Computed values

With HSE, we obtain for a Sb–C defect pair (Sb(Si)–C(i)) in diamond cubic elemental silicon (Fd-3m) (charge +2, spin 1/2, about Cs symmetry, nucleus: Si with 4 Si at 2.33 to 2.36 Å, 3.36 Å from the atom with the most spin, mean of 2 alike) a net spin on the atom (in its Voronoi cell) of 0.036 electrons, a net s spin on the atom (in its PAW sphere) of 0.003 electrons, a net p spin on the atom (in its PAW sphere) of 0.015 electrons and a net d spin on the atom (in its PAW sphere) of 0.001 electrons. Calculations on an As-for-Se substitution (As(Se)) in sphalerite zinc monoselenide with DD-RSH-CAM (remark: a lower state may be missing; this method missed its lab check on levels) yield a zero phonon line (electron capture at charge 0) of 2.15 eV, a relaxation energy (electron capture at charge 0) of 0.45 eV, a mean phonon energy (electron capture at charge 0) of 25 meV, a lower bound on the Huang Rhys factor (electron capture at charge 0) of 18.2, a classical barrier to nonradiative capture (electron capture at charge 0) of 1.61 eV and an emission peak if radiative (electron capture at charge 0) of 1.70 eV. With ωB97M-V/SMD//B3LYP-D4, we obtain for the first transition state in the aqueous oxidation of the Si-Si bond of SiH2(OH)-SiH2PH2 (a cluster model of phosphorus-doped silicon) by H2O2 (3 further explicit waters, etchant at 1 mol/L, multistep oxidation; at this point: Si-O forms and H transfer) a Si-Si Wiberg bond order (bond to the leaving group) of 0.92, an intrinsic atomic orbital charge on the central Si of 0.89 e, an intrinsic atomic orbital charge on the leaving Si of 0.31 e and a Si-O Wiberg bond order (forming bond) of 0.32. With PBE0-D3(BJ)/SMD//B3LYP-D4, we obtain for the aqueous reaction H2O + Ge(SiH3)2(OSiH3)2 → Ge(OH)(SiH3)(OSiH3)2 + SiH4 (undissociated molecules at 1 mol/L in pure water, no explicit solvent) (remark: checked against only a few measurements) a Gibbs energy of reaction at 25 °C of -25.9 kJ/mol. Calculations on antisite Ga on the N sublattice (Ga(N)) in wurtzite gallium mononitride (charge -2, atom: N with 4 Ga at 1.90 to 1.99 Å, 3.3 Å from the defect) with r²SCAN yield a Bader charge of N (ground state) of -1.61 e and a change in the Bader charge of N (from the perfect crystal) of 0.00 e. Calculations on P_Al at the Σ5 (210)[001] STGB in L1₂ Al3Sc (Γ = 1/1.12 atoms/nm²) with r²SCAN (remark: not checked against measurements) yield a Rice-Wang change in the work of separation per solute atom (negative if embrittling) (solute left where the cleavage finds it) of -0.39 eV, a change in the work of separation per area (solute left where the cleavage finds it) of -0.06 J/m² and a free-surface segregation energy from a substitutional site in bulk Al3Sc (negative if bound) (solute left where the cleavage finds it) of -1.36 eV. With r2SCAN+rVV10//rev-vdW-DF2, we obtain for *BOH → *OH + *B over Ru(0001) (remark: the same calculation in rev-vdW-DF2 missed its lab check) an activation barrier from the adsorbed reactant of 1.84 eV. With r2SCAN-D4//ωB97X-D3(BJ), we obtain for the electron-induced heterolytic cleavage ReO2F2 → ReO2F⁺ + F⁻ in the gas phase (remark: not checked against measurements) a thermochemical threshold energy at 0 K of 11.17 eV. With HISS, we obtain for N_O in low-density a-InGaZnO4 (5.24 g/cm³) (EF at the CB minimum, chemical potentials set to half the N2 and O2 energies, oxygen site previously 1.91 Å from Ga, 1.95 Å from Zn and 2.17 Å from In) (remark: a learned potential made the glass; not checked against measurements, and a related check on crystals missed; one site in one model) a formation energy (charge +1) of 6.86 eV and a formation energy (charge -1) of 3.14 eV. With ωB97X-D3(BJ), we obtain for the bimolecular oxidative-addition reaction between PtCl2(CO)2(g) and CH3CH2I(g) producing Pt(C2H5)Cl2I(CO)2(g) a Hirshfeld charge on the Pt in the product of 0.45 e. Calculations on an interstitial As atom (As(i)) in fluorite calcium difluoride (in the most stable geometry along its diffusion pathway) with DD-r2SCAN (remark: a rival form or path lies close; not checked against measurements) yield a lowest principal value of the elastic dipole (positive if it expands the crystal) (charge -1, Fermi level at the valence band top) of 15.4 eV, a middle principal value of the elastic dipole (positive if it expands the crystal) (charge -1, Fermi level at the valence band top) of 16.3 eV and a highest principal value of the elastic dipole (positive if it expands the crystal) (charge -1, Fermi level at the valence band top) of 34.4 eV. With r2SCAN+rVV10 on rescaled rev-vdW-DF2 geometries, we obtain for O in place of one Si atom 4.5 Å below the Si-terminated hexagonal MoSi2(10-11) surface (O relaxes off the site) (remark: the same calculation in rev-vdW-DF2 missed its lab check on pure metals) a substitution energy (O taken from gaseous H2O minus H2, Si returned to solid Si) of 3.11 eV. With GGA-PBEsol, we obtain for W_3 cluster on the clean GaAs(110) surface (lowest-energy configuration found, surface reaction allowed) (remark: the same calculation in r2SCAN+rVV10 missed its lab check; it reacts with the surface, and a lower structure may well be missing) a binding energy per atom against isolated adatoms (positive if bound) of 1.72 eV, an energy per atom relative to the bulk metal of 2.47 eV and a binding energy per atom against free atoms (positive if bound) of 6.67 eV. With ωB97M-V/C-PCM//B3LYP-D4, we obtain for Al-Sb bond breaking by acid hydrolysis (H3O⁺, aqueous) in the Al(OH)2(H2O)-SbH2 cluster model of AlSb (reactants plus 3 explicit H2O, etchant conc. 1 M, hydrolysis route) (remark: this method missed its lab check; the change with temperature is unreliable; the metal has fewer neighbors than in many solids, so may react far more easily than its film; the metal may hold too few waters; ωB97M-V's barriers on metals are below measured ones) a log10 of the Eyring rate per bond in s⁻¹ (80 °C, 1 mol/L of etchant) of 6.0 and a log10 of the Eyring rate per bond in s⁻¹ (160 °C, 1 mol/L of etchant) of 5.4. With r²SCAN, we obtain for orthorhombic LaIrIn2 (Cmcm) (r2SCAN cell and atomic positions, with b > c > a) a ballistic conductance per area (across the (111) plane) of 0.397 ×10¹⁵ S/m². With ωB97M-V//PBE0-D3(BJ), we obtain for the gas-phase reaction Ga(nPr)Cl2 → GaHCl2 + propene (remark: not checked against measurements) a reaction enthalpy at 298 K of 116.6 kJ/mol, a Gibbs energy of reaction at 298 K and 1 bar of 69 kJ/mol, a Gibbs energy of reaction at 500 K and 1 bar of 35 kJ/mol and a Gibbs energy of reaction at 700 K and 1 bar of 0.0 kJ/mol. With a collision-limit estimate on PBE0-D3(BJ), we obtain for the gas-phase reaction [AlCl2(NH2)]2 → 2 AlCl2(NH2) (remark: not checked against measurements) a log10 of an upper bound on the high-pressure rate constant in s⁻¹ (200 °C) of -11.0, a log10 of an upper bound on the high-pressure rate constant in s⁻¹ (300 °C) of -5.4 and a log10 of an upper bound on the high-pressure rate constant in s⁻¹ (400 °C) of -1.5. With B2GP-PLYP-D3(BJ)//ωB97X-D3(BJ), we obtain for the reaction IrO4(g) + e⁻ → IrO3⁻(g) + O(g) (remark: not checked against measurements) a thermochemical threshold energy at 0 K of -0.03 eV. With r²SCAN, we obtain for the Σ37 (610)[001] symmetric tilt grain boundary in rock-salt TiN (remark: not checked against measurements) a grain boundary energy of 2.129 J/m² and an excess volume per area of 1.06 Å. Calculations on the first intermediate in the aqueous cleavage of the Si-N bond of Si(NH2)F2-NH2 (a cluster model of silicon nitride) by HF with H3O⁺ (3 further explicit waters, etchant at 1 mol/L, its parts already together, associative path; at this point: adduct) with B3LYP-D4/C-PCM yield a Si-N distance (bond to the leaving group) of 1.736 Å. With r2SCAN+rVV10, we obtain for a shorted capacitor of wurtzite Al0.67Sc0.33N (0001) between Pt(111) electrodes (8 cation planes thick, ordered alloy with zigzag chains of the rarer cation, at +1% biaxial strain, fcc Pt strained to fit the film, abrupt single-domain model) (remark: the same calculation in HSE06 missed its lab check) an electron barrier (interface that the polarization points away from) of 1.74 eV, an electron barrier (interface that the polarization points toward) of 1.94 eV, a hole barrier (interface that the polarization points away from) of 1.33 eV and a hole barrier (interface that the polarization points toward) of 1.13 eV. With r2SCAN with semicore states, we obtain for an O atom (bonded to 3 Ga at 1.85 to 1.99 Å) (the higher in coupling of 2 such) in amorphous In-Ga-Zn oxide (In:Ga:Zn = 2:2:1) (defect-free, quenched sample 7) (remark: such values missed their lab check; a learned potential made the glass) a quadrupole coupling C_Q of ¹⁷O of 5.73 MHz. With PBE0-D3(BJ)//ωB97X-D3(BJ), we obtain for the gas-phase dissociation AgCp → Ag + Cp (remark: not checked against measurements) a bond dissociation energy at 0 K of 1.43 eV. With ωB97X-D3(BJ), we obtain for gaseous MoHF5⁻ (doublet, anion of: pentafluorohydridomolybdenum) a lowest Hirshfeld spin population on one F atom of -0.01 and a highest Hirshfeld spin population on one F atom of 0.07. With harmonic transition-state theory on optB88-vdW//rev-vdW-DF2, we obtain for *MoOI2 → *MoOI + *I over Mo(110) (remark: the same calculation in rev-vdW-DF2 missed its lab check on barriers) a log10 of the forward rate constant in s⁻¹ (200 °C) of 12.2, a log10 of the forward rate constant in s⁻¹ (300 °C) of 12.2, a log10 of the forward rate constant in s⁻¹ (400 °C) of 12.2 and a log10 of the backward rate constant in s⁻¹ (300 °C, per site at unit coverages) of 8.2. With PBE0-D3(BJ), we obtain for the gas-phase reaction Al(N(CH3)2)F2 → Al(CH3N)F2 + CH3 (remark: not checked against measurements) a reaction enthalpy at 298 K of 364.0 kJ/mol and a reaction entropy at 298 K and 1 bar of 190 J/(mol K). Calculations on the reaction Zr-O + H2O → Zr-OH + H-O of one molecule with one Zr-O bond in ZrSiO4 in non-crystalline form (at a typical 2.12 Å bond making Zr–O–Zr angles of 109° and 132°, target Zr bonded to 7 O, leaving O to 3 Zr) with PBE0-D3(BJ) on r2SCAN+rVV10 geometries (remark: not checked against measurements; a learned potential made the glass; other bonds change too; the search is unsure in glasses with a metal; includes a lasting rearrangement of the glass) yield an energy of the molecule beside the bond before it reacts (relative to the free gas and the empty glass) of -1.28 eV. With ωB97M-V//ωB97X-D3(BJ), we obtain for the gas-phase dissociation Al(acac)2⁺ → Al(acac)⁺ + acac (acac: acetylacetonato) (remark: not checked against measurements) a dissociation energy at 0 K of 7.03 eV. With HSE06-D3(BJ)//r2SCAN+rVV10 with a ωB97M-V cluster correction, we obtain for the etch step (*Si)2(*SiF)GeF + F(g) → (*Si)2GeF2 + *SiF• (F• breaking the Ge-Si dimer bond, from the Ge side) on (100)-(2×1) Si0.5Ge0.5 with one F on each dimer atom (initial bond lengths at one Ge site: Ge–F 1.74 Å, Ge–Si 2.40, 2.41, 2.46 Å, cell area 1.22 nm²) (remark: not checked against measurements; one random arrangement of the alloy) a reaction energy (from the separated reactants to the product) of -3.03 eV. With scalar-relativistic MP2, we obtain for a neutral Sc atom interacting with a neutral W atom in vacuum (lowest electronic state found, relative to the separated-atom limit) (remark: not checked against measurements) an interaction energy (0.9 Å apart) of 215.7 eV. Calculations on the reaction O-[C6H11]* + MoCl5 → O-MoCl4* + [C6H11]Cl at a full inhibitor layer of 3-hexyne (bound by hexyne + H* → C6H11*; 2.5 per nm²) on amorphous HfO2 surface with an OH density of 6.7 nm⁻² (A = 1.19 nm² per cell) with rev-vdW-DF2//r2SCAN+rVV10 (remark: not checked against measurements; one patch of a glass that a learned potential made; the separated products may be too high) yield a reaction energy (from the separated reactants to the separated products) of -0.43 eV. With GGA-PBEsol, we obtain for the tetragonal polymorph of ZrO2 (P42/nmc) with tin replacing 18.8% of the host cations (fully relaxed, single Zr26Sn6O64 SQS) (remark: not checked against measurements) a mean optical permittivity of 5.45.